Simulation summary

Calculations on the etch step (*Si)3SiH + HF(g) + H2O(g) → (*Si)3SiF + H2(g) + H2O(g) (HF replacing H, with H2O as the proton's relay) on Si(111):H with one H per top Si (A = 1.15 nm² per surface cell) with r2SCAN+rVV10 (remark: not checked against measurements) yield a total co-adsorption energy of the two molecules in the initial state, negative for binding of -0.68 eV, an overall reaction energy, separated reactants to separated products of -1.02 eV, a ΔE from separated reactants to adsorbed products, prior to desorption of -1.27 eV and a desorption energy (E_des) of both product molecules of 0.25 eV.
With HSE06-D3(BJ)//r2SCAN+rVV10 with a ωB97M-V cluster correction, we obtain for the etch step (*O)Si(CH3)3 + HF(g) + NH3(g) → *OH + NH3(g) + SiF(CH3)3(g) (HF breaking the last Si-O back bond, with NH3 as the proton's relay) on α-cristobalite SiO2(101) with 4.9 single silanols per nm² (1.63 nm² cell) (remark: not checked against measurements) an energy change on co-adsorbing the two unreacted molecules (negative means bound) of -1.55 eV.
Calculations on the etch step (*N)3Si(NH2) + HF(g) + NH3(g) → (*N)3SiF + NH3(g) + NH3(g) (HF replacing NH2, with NH3 as the proton's relay) on β-Si3N4(10-10) with NH2 and NH coverages of 4.5 and 4.5 nm⁻² (1.32 nm² slab model) with RPBE//r2SCAN+rVV10 (remark: not checked against measurements) yield an energy change on co-adsorbing the two unreacted molecules (negative means bound) of -0.69 eV, an overall reaction energy (isolated reactants to isolated products) of -1.04 eV, a ΔE_rxn (separated reactants → separated products, best site found) of -1.19 eV, a reaction energy before product desorption (relative to isolated reactants) of -1.10 eV and a combined desorption energy of the two volatile products of 0.07 eV.
Calculations on the etch step *Hf + *NH2 + HF(g) + NH3(g) → *Hf-F + NH3(g) + NH3(g) (HF turning NH2 into NH3, with NH3 as the proton's relay) on aminated monoclinic HfO2(001) with bridging NH2 and OH densities of 3.8 and 3.8 nm⁻² (A = 1.06 nm² per surface cell) with ωB97M-V//r2SCAN+rVV10 (remark: not checked against measurements; the surface is metastable, as it has a lower form) yield a total co-adsorption energy of the two molecules in the initial state, negative for binding of -1.28 eV, an overall reaction energy, separated reactants to separated products of -0.22 eV, an overall reaction energy at the most favorable site found, separated reactants to separated products of -1.06 eV and a ΔE from separated reactants to adsorbed products, prior to desorption of -1.92 eV.
Calculations on the etch step (*Ge)(*GeH)(*Si)SiH + H2O(g) + H2O(g) → (*Ge)(*GeH)(*Si)Si(OH) + H2(g) + H2O(g) (H2O replacing H, with a second H2O as the proton's relay) on Si0.5Ge0.5(100)-2×1 capped with one H per dimer atom (initial bond lengths at one Si site: Si–H 1.49 Å, Si–Si 2.36 Å, Si–Ge 2.40 and 2.45 Å, cell area 1.22 nm²) with HSE06-D3(BJ)//r2SCAN+rVV10 (remark: not checked against measurements; one random arrangement of the alloy) yield a total co-adsorption energy of the two molecules in the initial state, negative for binding of -0.59 eV, an overall reaction energy, separated reactants to separated products of -0.48 eV, a ΔE from separated reactants to adsorbed products, prior to desorption of -0.96 eV and a desorption energy (E_des) of both product molecules of 0.47 eV.
Calculations on the etch step (*Ge)3GeH + HF(g) + H2O(g) → (*Ge)3GeF + H2(g) + H2O(g) (HF replacing H, with H2O as the proton's relay) on H/Ge(111) at a coverage of one H on every top-layer Ge atom (1.25 nm² slab model) with HSE06-D3(BJ)//r2SCAN+rVV10 with a ωB97M-V cluster correction (remark: not checked against measurements) yield an energy change on co-adsorbing the two unreacted molecules (negative means bound) of -0.61 eV, an overall reaction energy (isolated reactants to isolated products) of -0.31 eV, a reaction energy before product desorption (relative to isolated reactants) of -0.66 eV and a combined desorption energy of the two volatile products of 0.35 eV.
With ωB97M-V//r2SCAN+rVV10, we obtain for the reaction N-AlEt2* + NH3 + NH3 → N-AlEt(NH2)* + C2H6 + NH3 (co-reactant's ligand exchange; following N-H* + AlEt3 → N-AlEt2* + C2H6; the grafted Al is bonded to one N and one NH2 of the surface) on AlN(10-10) surface terminated by one NH2 per top-layer Al and one H per top-layer N (lateral cell area of 0.93 nm²) (remark: not checked against measurements) a co-adsorption energy of the two molecules in the initial state, with negative values meaning binding of -0.82 eV, a reaction energy ΔE, separated reactants → separated products of -0.63 eV, a reaction energy from separated reactants to separated products, best site found of -1.23 eV, an energy of the adsorbed products relative to the separated reactants, before desorption of -1.47 eV and a desorption energy E_des of both volatile products of 0.84 eV.